Simulation summary

According to PET-MAD, harmonic, on a structure that the potential relaxed and DFT didn't, orthorhombic Rh2PdSi3 (space group Pnma, No. 62) has a lowest optical phonon at Γ (negative if imaginary) by a learned potential of 91 cm⁻¹, a highest phonon at Γ without the LO shift by a learned potential of 428 cm⁻¹, a lowest phonon among the waves that double the cell (negative if imaginary) by a learned potential of 54 cm⁻¹, a most imaginary phonon (negative, or 0 if there is none) by a learned potential of 0 cm⁻¹, a top of the phonon spectrum by a learned potential of 428 cm⁻¹ and a mean phonon frequency by a learned potential of 232 cm⁻¹.
According to DFT (PBEsol), tetragonal Nb2V4InSn(113) (space group P4/mmm, No. 123) has a work function of 4.32 eV.
According to r2SCAN meta-GGA, monoclinic Pr2Cd6O8(O2) (space group C2/m, No. 12) has a volume of 15.3 Å³ per atom.
At the r2SCAN+rVV10 level, Ba4TeS5 (space group C2/m) shows a largest atomic moment of 0.19 μB and a size of the spin polarisation at Fermi level of 0.00 %.